Calculated properties

Formula  System  Functional  Remark  Initial-state In 1s binding-energy shift (relative to its element's mean in the defect-free film) [eV]  Initial-state In 1s binding-energy shift (relative to the same atom without the defect) [eV]
amorphous InGaZnO4  In atom (with a share of the trapped electrons; neighbours O at 2.10, 2.11, 2.23 and 2.36 Å; nearest metal In at 2.70 Å; 1.76 Å from the defect) at an O vacancy (charge 0; the missing O was bonded to 2 In and 1 Zn; nearest metals In at 1.8 Å, In at 1.8 Å, Zn at 2.9 Å, Zn at 3.4 Å and Ga at 3.6 Å)  r2SCAN meta-GGA  not checked against measurements; a learned potential made the glass; with the core hole its sign may differ  -0.11  0.32
amorphous In-Ga-Zn oxide (In:Ga:Zn = 2:1:1)  In atom (bonded to 5 O; 3.30 Å from the defect) at interstitial H (charge +1; as a hydroxyl; nearest metals Zn at 2.5 Å, In at 2.7 Å, In at 2.8 Å, In at 3.2 Å and In at 3.2 Å)  r2SCAN meta-GGA  not checked against measurements; a learned potential made the glass; without the cell's charged background, about 0.2 eV higher per unit of positive charge; with the core hole its sign may differ  -0.15  -0.04
a-InGaZnO (In:Ga:Zn = 1:3:2)  In atom (bonded to 5 O; 2.68 Å from the defect) at interstitial H (charge +1; as a hydroxyl; nearest metals Ga at 2.3 Å, Zn at 2.7 Å, In at 2.7 Å, Ga at 2.9 Å and In at 2.9 Å)  r2SCAN meta-GGA  not checked against measurements; a learned potential made the glass; without the cell's charged background, about 0.2 eV higher per unit of positive charge; with the core hole its sign may differ  0.29  0.17
a-InGaZnO (In:Ga:Zn = 4:1:1)  In atom (bonded to 6 O; 3.60 Å from the defect) at interstitial H (charge -1; as H on metal; nearest metals In at 1.7 Å, In at 2.1 Å, In at 3.1 Å, Ga at 3.2 Å and Ga at 3.4 Å)  r2SCAN meta-GGA  not checked against measurements; a learned potential made the glass; usually not the lowest form at this charge; without the cell's charged background, about 0.2 eV higher per unit of positive charge; with the core hole its sign may differ  0.10  -0.05
a-In-Zn-O (cation ratio In:Zn = 1:2)  In atom (bonded to 6 O; 2.47 Å from the defect) at interstitial H (charge -1; as H on metal; nearest metals Zn at 1.6 Å, In at 2.3 Å, In at 2.5 Å, Zn at 2.8 Å and In at 3.1 Å)  r2SCAN meta-GGA  not checked against measurements; a learned potential made the glass; the structure isn't a minimum in HSE06; usually not the lowest form at this charge; includes a lasting rearrangement of the glass; without the cell's charged background, about 0.2 eV higher per unit of positive charge; with the core hole its sign may differ  0.32  0.06
a-InGaZnO (In:Ga:Zn = 2:3:1)  In atom (bonded to 6 O; 3.64 Å from the defect) at an O vacancy holding one H (charge -1; as H on metal; the missing O was bonded to 1 In, 2 Ga and 1 Zn; nearest metals Zn at 1.5 Å, Ga at 1.8 Å, Ga at 2.1 Å, Zn at 2.6 Å and In at 3.6 Å)  r2SCAN meta-GGA  not checked against measurements; a learned potential made the glass; metals trap two of the electrons, and in HSE06 such forms are almost never as stable as charge +1; without the cell's charged background, about 0.2 eV higher per unit of positive charge; with the core hole its sign may differ  0.12  -0.05
a-InGaZnO (In:Ga:Zn = 2:2:1)  In atom (bonded to 5 O; to 4 O without the defect; 3.76 Å from the defect) at interstitial H (charge -1; as H on metal; nearest metals Zn at 1.6 Å, In at 2.1 Å, Ga at 2.7 Å, In at 2.8 Å and In at 3.3 Å)  r2SCAN meta-GGA  not checked against measurements; a learned potential made the glass; usually not the lowest form at this charge; includes a lasting rearrangement of the glass; without the cell's charged background, about 0.2 eV higher per unit of positive charge; with the core hole its sign may differ  -0.17  -0.08
a-In-Ga-O (cation ratio In:Ga = 1:1)  In atom (bonded to 5 O; 3.71 Å from the defect) at an O vacancy (charge +2; the missing O was bonded to 2 In and 1 Ga; nearest metals In at 2.2 Å, In at 2.4 Å, Ga at 2.8 Å, Ga at 3.1 Å and Ga at 3.4 Å)  r2SCAN meta-GGA  not checked against measurements; a learned potential made the glass; includes a lasting rearrangement of the glass; without the cell's charged background, about 0.2 eV higher per unit of positive charge; with the core hole its sign may differ  0.48  0.39
a-In-Zn-O (cation ratio In:Zn = 2:1)  In atom (bonded to 6 O; 3.80 Å from the defect) at an O vacancy holding one H (charge +1; as H on metal; the missing O was bonded to 3 In; nearest metals In at 2.0 Å, In at 2.1 Å, In at 2.8 Å, In at 3.3 Å and In at 3.7 Å)  r2SCAN meta-GGA  not checked against measurements; a learned potential made the glass; without the cell's charged background, about 0.2 eV higher per unit of positive charge; with the core hole its sign may differ  0.00  0.30
amorphous In-Ga-Zn oxide (In:Ga:Zn = 5:1:3)  In atom (bonded to 6 O; 3.34 Å from the defect) at interstitial H (charge -1; as H on metal; nearest metals Zn at 1.7 Å, Zn at 1.8 Å, Zn at 1.9 Å, In at 3.3 Å and In at 3.3 Å)  r2SCAN meta-GGA  not checked against measurements; a learned potential made the glass; usually not the lowest form at this charge; without the cell's charged background, about 0.2 eV higher per unit of positive charge; with the core hole its sign may differ  -0.43  -0.08
a-InGaZnO (In:Ga:Zn = 5:1:6)  In atom (bonded to 5 O; 3.91 Å from the defect) at an O vacancy holding one H (charge +1; as H on metal; the missing O was bonded to 2 In and 2 Zn; nearest metals Zn at 2.2 Å, In at 2.2 Å, Zn at 2.6 Å, Zn at 2.6 Å and In at 2.7 Å)  r2SCAN meta-GGA  not checked against measurements; a learned potential made the glass; without the cell's charged background, about 0.2 eV higher per unit of positive charge; with the core hole its sign may differ  0.00  0.04
amorphous In-Ga-Zn oxide (In:Ga:Zn = 4:2:3)  In atom (bonded to 5 O; 2.71 Å from the defect) at interstitial H (charge +1; as a hydroxyl; nearest metals Ga at 2.4 Å, Zn at 2.5 Å, In at 2.5 Å, Zn at 2.7 Å and In at 2.7 Å)  r2SCAN meta-GGA  not checked against measurements; a learned potential made the glass; without the cell's charged background, about 0.2 eV higher per unit of positive charge; with the core hole its sign may differ  -0.11  0.21
amorphous In2O3  In atom (bonded to 5 O; to 4 O without the defect; 3.08 Å from the defect) at an O vacancy holding one H (charge +1; as H on metal; the missing O was bonded to 3 In; nearest metals In at 1.6 Å, In at 2.2 Å, In at 2.4 Å, In at 3.1 Å and In at 3.8 Å)  r2SCAN meta-GGA  not checked against measurements; a learned potential made the glass; includes a lasting rearrangement of the glass; without the cell's charged background, about 0.2 eV higher per unit of positive charge; with the core hole its sign may differ  0.33  0.13
amorphous In-Ga-Zn oxide (In:Ga:Zn = 10:1:1)  In atom (bonded to 5 O and 1 H; to 5 O without the defect; 2.01 Å from the defect) at interstitial H (charge -1; as H on metal; nearest metals In at 2.0 Å, In at 2.0 Å, In at 2.5 Å, In at 3.0 Å and Zn at 3.1 Å)  r2SCAN meta-GGA  not checked against measurements; a learned potential made the glass; usually not the lowest form at this charge; without the cell's charged background, about 0.2 eV higher per unit of positive charge; with the core hole its sign may differ  0.04  -0.07
a-InGaZnO (In:Ga:Zn = 1:2:1)  In atom (bonded to 6 O; 2.58 Å from the defect) at interstitial H (charge -1; as a hydroxyl; nearest metals In at 2.5 Å, In at 2.6 Å, In at 2.6 Å, Ga at 2.9 Å and In at 3.0 Å)  r2SCAN meta-GGA  not checked against measurements; a learned potential made the glass; it may ionize in a larger cell; metals trap two of the electrons, and in HSE06 such forms are almost never as stable as charge +1; includes a lasting rearrangement of the glass; without the cell's charged background, about 0.2 eV higher per unit of positive charge; with the core hole its sign may differ  -0.27  -0.01
a-InGaZnO (In:Ga:Zn = 3:1:2)  In atom (bonded to 6 O; 3.89 Å from the defect) at interstitial H (charge -1; as H on metal; nearest metals In at 1.8 Å, In at 2.0 Å, In at 2.8 Å, In at 3.0 Å and In at 3.4 Å)  r2SCAN meta-GGA  not checked against measurements; a learned potential made the glass; usually not the lowest form at this charge; includes a lasting rearrangement of the glass; without the cell's charged background, about 0.2 eV higher per unit of positive charge; with the core hole its sign may differ  0.00  -0.01